At the HISS+SOC level, tetragonal AgAuAlGaSe4 (I-4, no. 82) (remark: doubtful: the cell and its end members may not have kept one structure) shows an energy of mixing ΔE_mix (reference states: AgAuGa2Se4 and AgAuAl2Se4, both in space group I-4) of 1.210 meV per atom.